{"formula": "Ni2 Pd5 (100) surface", "sg": "#139", "case": "6.7 Å thick film", "xc": "r²SCAN", "electronic density of states near the Fermi level (within about 0.2 eV) [states/eV per atom]": 1.069, "near-E_F spin polarization [%]": -53.83, "largest local spin magnetic moment μ_spin [μB]": 1.012}
{"formula": "ZrTa5Al2C4", "sg": "P-3m1", "case": "W substituting for Ta (site 3 of 3), 1 in 20", "xc": "r2SCAN+SOC", "electronic density of states near the Fermi level (within about 0.4 eV) [states/eV per atom]": 0.241}
{"formula": "Na4TcO5", "sg": "I4", "case": "neutral O vacancy (5-fold site), 30-atom cell", "xc": "AM05", "electronic density of states near the Fermi level (within about 0.4 eV) [states/eV per atom]": 0.550}
{"formula": "Cu3BiTe4", "sg": "Fmm2", "xc": "GGA-PBEsol", "electronic density of states near the Fermi level (within about 0.4 eV) [states/eV per atom]": 0.523}
{"formula": "InAlTe3", "sg": "Cc", "xc": "HSE06", "calculated band gap [eV]": 1.62}
{"formula": "sodium hexafluorozirconate", "sg": "#162", "xc": "GW (G0W0@r2SCAN)", "calculated maximum bandgap in the neighbourhood of the Fermi energy [eV]": 11.90, "calculated ε(lowest unoccupied) − ε(highest occupied) [eV]": 11.90}
{"formula": "Sb2SeTe2", "case": "neutral Te-on-Se antisite in a sheet, 20-atom cell", "xc": "HSE06", "remark": "doubtful", "ionization energy [eV]": 5.44}
{"formula": "Ga1 Mn1 Ni2 (100) surface", "sg": "#139", "case": "7.5 Å thick film", "xc": "LDA", "net magnetic moment μ [μ_B/atom]": 0.99}
{"formula": "Zr3MoVRuSi3", "sg": "Pm", "xc": "rSCAN", "electronic density of states near the Fermi level (within about 0.4 eV) [states/eV per atom]": 0.523, "near-E_F spin polarization [%]": -26.39, "largest local spin magnetic moment μ_spin [μB]": 1.822}
{"formula": "Heusler MnFe2Al", "sg": "#225", "case": "platinum on the aluminum site, 12.5% Pt doping", "xc": "r²SCAN", "remark": "not the ground state", "electronic density of states near the Fermi level (within about 0.4 eV) [states/eV per atom]": 0.799, "near-E_F spin polarization [%]": -42.41, "total spin magnetic moment of the cell [μB]": 61.18, "largest local spin magnetic moment μ_spin [μB]": 2.779}
{"formula": "magnesium orthogermanate", "sg": "#141", "case": "nickel on the magnesium site, 1 out of 8", "xc": "mBJ", "strong optical absorption onset E_onset at 10 μm⁻¹ [eV]": 6.337, "optical reflectivity at a wavelength of 589 nm [%]": 6.171, "n at 589 nm": 1.661, "optical extinction coefficient at a wavelength of 589 nm": 0.000, "n at 193 nm": 1.944, "optical extinction coefficient at a wavelength of 193 nm": 0.169}
{"formula": "Ba2 Ga3 Si1 (11-20) surface", "sg": "#187", "case": "4.3 Å thick film", "xc": "GGA-PBEsol", "electronic density of states near the Fermi level (within about 0.2 eV) [states/eV per atom]": 0.799}
{"formula": "Cu1 In1 Pt2", "sg": "#123", "xc": "PET-OMat-S (machine-learned potential)", "volume per atom [Å³ per atom]": 15.8}
{"formula": "Au1 Ba2 Mg1", "case": "(110) film, with a thickness of about 8 Å, orientation given in the ordered crystal's own axes", "xc": "HSE06", "WF [eV]": 2.40}
{"formula": "Al1 Ba1 Ge1 Hg1 Zn1", "sg": "#5", "xc": "GGA-PBEsol", "electronic density of states near the Fermi level (within about 0.4 eV) [states/eV per atom]": 0.324, "enthalpy of mixing ΔH_mix from the Imm2 end members BaZn2AlGe and BaHg2AlGe [meV/atom]": -24.45}
{"formula": "Pb2 U1 (100) surface", "sg": "#65", "case": "4.5 Å thick film", "xc": "r²SCAN", "net magnetic moment μ [μ_B/atom]": 0.90}
{"formula": "Au1 Mg4 Pd1 Pt2 (10-10) surface", "sg": "#166", "case": "3.9 Å thick film", "xc": "GGA-PBEsol", "calculated band gap [eV]": 0.00}
{"formula": "C3 Nb2 Ti2", "sg": "#2", "case": "neutral antisite niobium on the titanium sublattice, 28-atom host supercell", "xc": "WC", "electronic density of states near the Fermi level (within about 0.4 eV) [states/eV per atom]": 0.394}
{"formula": "WRu12", "sg": "Im-3", "case": "Au substituting for Ru, 1 in 24", "xc": "r²SCAN", "cell parameter a [Å]": 7.196, "avg. dopant–NN distance (11 neighbors) [Å]": 2.737, "volumetric strain based on volume per atom [%]": 0.918}
{"formula": "Cl1 Fr2 H1 (10-10) surface", "sg": "#166", "case": "8.2 Å thick film", "xc": "HSE06", "calculated lowest direct bandgap [eV]": 2.620}
{"formula": "Mg1 Ni2 P2 (100) surface", "sg": "#139", "case": "11.5 Å thick film", "xc": "r²SCAN", "average distance from each atom to its closest neighbor [Å]": 2.298, "film thickness measured between the outermost atomic centers [Å]": 9.797, "shortest nearest-neighbor distance [Å]": 2.153}
{"formula": "Pd8Se7S", "sg": "P1", "xc": "GGA-PBEsol", "electronic density of states near the Fermi level (within about 0.4 eV) [states/eV per atom]": 0.375, "enthalpy of mixing ΔH_mix from the P42/m end members PdSe and PdS [meV/atom]": 3.520}
{"formula": "Ni1 Rh4 Zn1", "sg": "#12", "xc": "BLYP+SOC", "electronic density of states near the Fermi level (within about 0.2 eV) [states/eV per atom]": 1.464}
{"formula": "HfPtNiZn", "sg": "F-43m", "case": "neutral Pt vacancy, 32-atom cell, from the pure elements", "xc": "r²SCAN", "E_f [eV]": 2.21}